First-principles data

According to r²SCAN, Sr3GaAl [Pmmn] has a mean Sr Bader volume of 34.4 Å3, a mean Ga Bader volume of 47.5 Å3 and a mean Al Bader volume of 37.7 Å3.
According to r²SCAN, La2Ga2Ge [#12] has a mean La Bader volume of 25.1 Å3, a mean Ga Bader volume of 25.2 Å3 and a mean Ge Bader volume of 26.4 Å3.
According to r²SCAN, Pd6PtGa [#123] has a mean Pd Bader volume of 14.9 Å3, a mean Pt Bader volume of 17.2 Å3 and a mean Ga Bader volume of 11.6 Å3.
According to r²SCAN, La2RuAgC [P4/mmm] has a mean La Bader volume of 22.6 Å3, a mean Ru Bader volume of 24.5 Å3, a mean Ag Bader volume of 29.4 Å3 and a mean C Bader volume of 12.8 Å3.